1. trigonal bismuth tellurium iodide (space group P3m1): HSE06 with spin-orbit coupling HSE06-calculated overall uniaxial share of spin polarisation at the conduction band edge 50 %, valley splitting Δ$_{v}$ of the valence band edge at the HSE06 level 0.000 meV, E$_{g}$^dir − E$_{g}$ (HSE06+SOC) 0.02 eV